Crystal  Functional  Remark  Rate constant kex(25 °C) per path for exchange with a surface atom [s⁻¹]  Rate constant kex(100 °C) per path for exchange with a surface atom [s⁻¹]  Rate constant kex(250 °C) per path for exchange with a surface atom [s⁻¹]  Rate constant kex(400 °C) per path for exchange with a surface atom [s⁻¹]
single Mo adatom on one pseudomorphic layer of Pd grown on Cu(100)  transition-state theory on PBEsol with r2SCAN+rVV10's prefactor  not checked against measurements; the adatom is metastable, as it's lower once it enters or rearranges the surface; the adatom is partly embedded, or the surface buckles under it; probably depends on the cell's size; functionals disagree on its spin; the added element's arrangement is assumed; the prefactor is assumed, and may be tenfold off  16000  770000  6.5e+07  7.6e+08